Calculations on Mn2CoO3 (P-3m1) with rigid-ion Morse (force field) (remark: doubtful: it relaxed to a cell whose proportions differ from the given one's by over 8%) yield an elastic stiffness coefficient c44 of 80.86 GPa, a Hill-averaged Poisson ratio of 0.255, an aggregate compressional wave velocity VP of 6.533 km s⁻¹, a transverse sound velocity vt of the polycrystalline aggregate of 3.745 km s⁻¹ and an elastic-constant Debye temperature TD of 566.3 K.

Calculations on ordered InSe0.5S0.5 (P-6m2) with PBE+D3(BJ) yield a mean atomic volume of 28 A^3/atom.

With PBE, we obtain for MnCu7Sb4 (Amm2) (+2% uniaxial strain along [001]) a mean atomic volume of 17 A^3/atom.

With PBEsol, we obtain for MnFeCo3Pt3 (R-3m) a mean atomic volume of 13 A^3/atom.

With PBE, we obtain for ZrSi3C4 (P3m1) a mean atomic volume of 12 A^3/atom.

Calculations on ScTaPd6 (P4/mmm) (+3% uniaxial strain along [110], other dimensions held) with PBEsol yield an average nearest-neighbor distance of 2.755 angstrom, a shortest Ta–neighbor distance in the first coordination shell of 2.750 angstrom and a distance from Ta to its farthest first-shell neighbor of 2.855 angstrom.

With GFN1-xTB (tight binding), we obtain for Ga2AlBAs4 (P3m1) (-3% uniaxial strain along [1-100]) (remark: without LO-TO splitting) an ω_max(Γ) of 598 cm-1.

Calculations on InGa3TeSe3 (P3m1) with PBE+D3 (remark: doubtful: the gap is so narrow that the bands may be inverted) yield a harmonic mean of the directional hole effective masses of 0.093 mₑ.